Formula, System, Theory, Remark, ¹⁷O quadrupole coupling C_Q (eQV_zz/h) [MHz]
amorphous indium gallium zinc oxide with an atomic ratio of In:Ga:Zn = 10:1:1, "O atom (bonded to 3 In and 1 Ga at 1.99 to 2.58 Å), defect-free, melt-quenched sample 3", r²SCAN with semicore states, such values missed their lab check; a learned potential made the glass, 2.50